{"compound": "isolated Cd atom on substrate-free 1T-PtS2 single layer with a cross-layer S vacancy pair on nearest-neighbour top and bottom sites", "system": "adsorption minimum, periodically repeated 46-atom sheet", "method": "r2SCAN+rVV10", "highest filled level relative to the vacuum (on the atom's side) [eV]": -5.37, "lowest empty level relative to the vacuum (on the atom's side) [eV]": -4.92}